Within vdW-DF3-opt1, Ti$_{4}$In$_{3}$(10$\bar{1}$1) (space group P6$_{3}$/m) (t$_{film}$ = 7.8 Å) is found to have a work function Φ of 4.13 eV.